DFT results

bcc niobium metal, (001) plane strained biaxially by +1.5%, remaining dimensions unchanged | GFN1-xTB (tight binding) | strain energy per atom: 6.268 meV per atom | mean biaxial stress (tension positive): 3.057 GPa
NaHZnP₂O₇ (space group No. 2), uniaxially strained by +3% along [100] | SevenNet-l3i5 (machine-learned potential) | strain energy per atom: 1.550 meV per atom | tension-positive uniaxial stress: 1.253 GPa